Calculated properties

| Crystal | Symmetry | Case | Method | Remark | Result |
|---|---|---|---|---|---|
| RuAl | Pm-3m, no. 221 | copper replacing aluminum (Cu<sub>Al</sub>) | PBEsol | not checked against measurements | formation energy above that of the most favorable Cu site, at the Ru-rich extreme where the formation energy of a native defect falls to zero 0.00 eV; formation energy above that of the most favorable Cu site, at the Al-rich extreme where the formation energy of a native defect falls to zero 2.14 eV; formation energy relative to the most stable Cu site, at the midpoint of the chemical potential range 1.00 eV |
| TaSi<sub>2</sub> | P6<sub>2</sub>22, no. 180 | copper replacing tantalum (Cu<sub>Ta</sub>) | r²SCAN | not checked against measurements | formation energy above that of the most favorable Cu site, at the Ta-rich extreme where the formation energy of a native defect falls to zero 4.52 eV; formation energy above that of the most favorable Cu site, at the Si-rich extreme where the formation energy of a native defect falls to zero 0.00 eV; formation energy relative to the most stable Cu site, at the midpoint of the chemical potential range 1.41 eV |
| MoSi<sub>2</sub> | I4/mmm, no. 139 | copper replacing silicon (Cu<sub>Si</sub>) | PBEsol | not checked against measurements | formation energy above that of the most favorable Cu site, at the Mo-rich extreme where the formation energy of a native defect falls to zero 0.00 eV; formation energy above that of the most favorable Cu site, at the Si-rich extreme where the formation energy of a native defect falls to zero 3.16 eV; formation energy relative to the most stable Cu site, at the midpoint of the chemical potential range 0.00 eV |
| NiAl | Pm-3m, no. 221 | copper replacing aluminum (Cu<sub>Al</sub>) | RPBE | not checked against measurements | formation energy above that of the most favorable Cu site, at the Ni-rich extreme where the formation energy of a native defect falls to zero 0.00 eV; formation energy above that of the most favorable Cu site, at the Al-rich extreme where the formation energy of a native defect falls to zero 1.08 eV; formation energy relative to the most stable Cu site, at the midpoint of the chemical potential range 0.18 eV |